Computed values

1. tantalum diselenide (#187), platinum incorporated on the tantalum sublattice (Pt_Ta) (site 1 of 3), sublattice concentration 1/16: TM (remark: doubtful: it includes the strain energy of another functional's geometry) substitution energy 1.97 eV
2. rhombohedral LAO (#167), hafnium incorporated on the aluminum sublattice (Hf_Al), sublattice concentration 1/8: AM05 (remark: doubtful: it includes the strain energy of another functional's geometry) substitution energy 1.47 eV
3. TiRh3 (Pm-3m), Sb substituting for Rh, 1 in 24: r²SCAN substitution energy -0.75 eV
4. FeSeS (#14), antimony incorporated on the sulfur sublattice (Sb_S), sublattice concentration 1/8: PBEsol (remark: doubtful) substitution energy 1.83 eV